{"compound": "α-quartz germanium oxide", "space_group": "P3121, #152", "system": "H–vacancy complex (H(i)–V(O)), charge 0, spin 1/2, about C1 symmetry, nucleus: O with 1 H at 0.98 Å and 2 Ge at 1.80 to 2.17 Å, 3.75 Å from the atom with the most spin", "method": "PBEsol on HSE06 geometries", "remark": "this charge is never the stable one", "isotropic hyperfine interaction with the oxygen-17 nucleus [MHz]": -41.1, "oxygen-17 anisotropic hyperfine constant b, defined by A∥ = a + 2b [MHz]": -2.66, "electric quadrupole interaction constant eQV_zz/h of O-17 [MHz]": 7.96, "spin-up minus spin-down electron count in the atom's Voronoi cell [electrons]": 0.021}